Calculated properties

| crystal | system | functional | remark | result |
|---|---|---|---|---|
| gas-phase dissociation BCl2(NEt2)⁻ → BCl2⁻ + NEt2 | - | ωB97M-V//ωB97X-D3(BJ) | not checked against measurements; the ion is at best metastable; a dipole-bound anion wouldn't show in this basis | dissociation energy D_0 3.23 eV |
| CH₂(ads) on Ir(211) | - | rev-vdW-DF2 | - | net QTAIM charge on the adsorbate -0.22 e; work function shift on adsorption at 1 adsorbate per 1.09 nm² -0.15 eV; wavenumber of the stiffest harmonic adsorbate mode 3008 1/cm |
| an O vacancy near the interface of amorphous HfO2 on amorphous In2O3 | 1.6 Å into the amorphous In2O3 from interface 2, at a site bonded to 4 In, Fermi level at the VBM of amorphous In2O3, against O2 molecules | HSE06 | one site in one model; a nearby site is lower; a lower state of another sort isn't counted; not converged with the cell's size; a lower structure may be missing; not checked against measurements | formation energy for a defect charge of +2 -2.39 eV |
| Si_Rh substitutional defect at the coincidence interface between RhAl(110) and O-terminated SiO₂(0001) (α-quartz) | one solute atom per 1.25 nm², with SiO₂ strained 0.9% and -1.1% to fit a 10:6 surface-cell match at 0° rotation | PBEsol | not checked against measurements; an idealized interface, with no sites tried inside the SiO2; the partner has distorted | lowest segregation energy, referenced to a substitutional site in bulk RhAl (negative values favour segregation) -6.19 eV |
| amorphous oxide of In and Zn in the atomic ratio 1:3 | O atom (neighbours Zn at 1.96 Å (which has 4 O), Zn at 1.98 Å (4 O), In at 2.06 Å (5 O), Zn at 2.34 Å (5 O)), melt-quench model no. 4, without defects, 1 eV smearing, energy calibration from the experimental ZnO peak position | r²SCAN with a full core hole | not checked against measurements; a learned potential made the glass | O K-edge absorption cross section at the 1st of 3 peaks 1.26 Mb; O K-edge XAS peak cross-section (peak 2 of 3) 0.53 Mb; σ_peak (O K-edge XAS, peak 3 of 3) 0.44 Mb |
| polar Pca2₁ phase of Hf₀.₅Zr₀.₅O₂ with 3.12 cat.% Sr and compensating vacancies on 1.56% of O sites | (001) film, -2% epitaxial strain, one Zr₁₆Hf₁₅SrO₆₃ SQS supercell | HSE06 on r²SCAN+rVV10 geometries | not checked against measurements | calculated band gap (counting any defect levels) 5.29 eV |
| baddeleyite-type HfO₂ | substitutional Nb impurity at the Hf site, net spin moment: 0 μB for charge +1, 1 μB for charge 0 | HISS | such barriers missed their lab check, and real ones can be far lower | classical electron trapping barrier from configuration-coordinate potential energy curves, defect charge +1 before capture 0.51 eV; activation barrier for capture of an electron at charge +1, Marcus model 0.52 eV |
| interstitially incorporated Ir in amorphous W₂N | atom relaxed after insertion at the largest voids, unweighted mean over sites | r2SCAN | this method missed its lab check; a learned potential made the glass; the glass settled further at some sites; single hops understate the barrier to diffusion | lowest single-hop migration barrier 1.81 eV; solution energy at the transition state of the lowest-barrier hop (bulk Ir reference) 2.02 eV |
| Sb–Pt pair (neutral atoms, isolated) | lowest-lying state found, classical elastic scattering, repulsive part of the interaction, vs. relative kinetic energy | scalar-relativistic LDA | not checked against measurements | momentum-transport cross section for collisions at 100 eV 5.61 Å²; momentum-transport cross section for collisions at 300 eV 3.76 Å²; momentum-transport cross section for collisions at 1000 eV 2.18 Å²; momentum-transport cross section for collisions at 3000 eV 1.23 Å² |
| amorphous SiO2 with 4.1 Si-CH3 per nm² | C atom (in CO2; bonded to 2 O, and to C of the surface) of reacted CO2 (turned into C2H3O2 (with CH3 from the slab, on Si)), coverage 0.69 per nm² | HSE06 ΔSCF on r²SCAN+rVV10 geometries | its lab check passed, but had no case like this; one small patch, and a learned potential made the glass; other products may be lower | E_B(C 1s) (adsorbate-free surface E_vac = 0, calibrated to one experimental line) 294.25 eV |
| V_Ge near the SiO₂/Si₀.₇₅Ge₀.₂₅(001) interface with Si₀.₇₅Ge₀.₂₅ coherently strained to Si | 6.3 Å from interface 1 on the Si₀.₇₅Ge₀.₂₅ side, at a site with 1 Ge and 3 Si nearest neighbours | HISS | one site in one model; a nearby site is lower; a lower state of another sort isn't counted; the same calculation in HSE06 missed its lab check | trap energy E_T − E_V for the +1/0 transition, with respect to the Si₀.₇₅Ge₀.₂₅ valence band 0.22 eV |
| *SiClCH₃ → *CH₃ + *SiCl on the Si-terminated (112) facet of tetragonal-phase WSi₂ | - | harmonic transition-state theory on r²SCAN+rVV10//rev-vdW-DF2 | the same calculation in rev-vdW-DF2 missed its lab check on barriers; the surface itself rearranges; a much lower path may exist | log10(k_1/s⁻¹), forward step, T = 200 °C -0.5; log10(k_1/s⁻¹), forward step, T = 300 °C 1.8; log10(k_1/s⁻¹), forward step, T = 400 °C 3.4; common logarithm of the rate constant of the back reaction in s⁻¹ per site, at 300 °C and unit coverages 0.2 |